With r²SCAN, we obtain for MnPdGa₄ (space group No. 131) a V/N of 16 A^3/atom. Calculations on KNi2CrO6 (space group P-31m) with r2SCAN+rVV10 yield a V/N of 13 A^3/atom.